Computed values

Crystal & Case & Method & Remark & Result \\
\hline
Ga vacancy containing extra H near the interface of amorphous Al$_2$O$_3$ on amorphous InGa$_3$Zn$_2$O$_8$ & 2.2 Å into the amorphous InGa3Zn2O8 from interface 1 & HSE & one site in one model; the defect moves or rebonds away from this site; not checked against measurements & binding energy versus interstitial H 5.5 Å into amorphous InGa$_3$Zn$_2$O$_8$, positive if bound, n-type limit with E$_F$ at the a-InGa$_3$Zn$_2$O$_8$ CBM 0.71 eV \\
formation of the AlI⁺/Br⁻ ion pair in electron collisions with free AlBrI molecules & - & CCSD(T)//ωB97X-D3(BJ) & not checked against measurements & thermochemical threshold at 0 K 7.83 eV \\